Computed values

## Mg2VO3 (C2/m), neutral Mg-on-V antisite, 48-atom cell
HSE06 hybrid DFT results
largest atomic spin magnetic moment: 2.282 μ_B

## Ba-Au-Sn compound BaAuSn (P-6m2), (11-20) surface plane, slab thickness = 9.8 Å
HSE06 hybrid DFT results
theoretical electronic band gap: 0.00 eV

## Zr2TiNi (P4mm)
EAM (force field) results
remark: doubtful: it relaxed to a cell whose proportions differ from the given one's by over 8%
atomic volume: 18.1 A^3/atom

## potassium bismuth sulfide(10-10) surface (P-3m1), slab thickness = 10.5 Å
LAK results
E_vac − E_CBM: 3.09 eV

## cesium gallium phosphide CsGaP (Immm), (100) surface plane, slab thickness = 5.8 Å
HSE06 hybrid DFT results
remark: doubtful: the run may have ended in a false, metastable or unconverged electronic or spin state
WF: 3.07 eV

## Ba₂GeBi₅ (I4mm), neutral v_{Ge} center, 32-site supercell
DFT (PBEsol) results
electronic DOS in a window of about ±0.4 eV centered on the Fermi energy: 0.515 states/eV per atom

## Ca-Ir-Zn compound CaIr₄Zn₈ (I4/mmm)
rMS-RPBEl results
E_f: -0.26 eV per atom

## Sr8Ca (I4/mmm), (001) surface, 11.8 Å film
DFT (PBEsol) results
surface energy σ: 0.40 J/m^2